{"formula": "amorphous SiO2 with 4.1 OH per nm²", "case": "reaction [C2H3O2]* + Ru(EtCp)(dmpd) → dmpd* + [C2H3O2]Ru(EtCp) (Ru(EtCp)(dmpd) = (2,4-dimethylpentadienyl)(ethylcyclopentadienyl)ruthenium) at a full inhibitor layer of acetic acid (bound by AcOH + OH* → C2H3O2* + H2O; 3.4 per nm²), less one molecule per cell,, 1.45 nm² cell, gas at 10 Pa", "xc": "transition-state theory on optB88-vdW//r²SCAN+rVV10", "remark": "not checked against measurements; a higher saddle may lie on the way; from a constrained structure, not a true saddle; one patch of a glass that a learned potential made; the slab has a lower form; with estimated vibrations", "log10 of the site-normalized net reaction rate in s⁻¹ at 150 °C, with competing channels neglected": -39.3, "log10 of the site-normalized net reaction rate in s⁻¹ at 250 °C, with competing channels neglected": -32.0, "log10 of the site-normalized net reaction rate in s⁻¹ at 350 °C, with competing channels neglected": -27.1}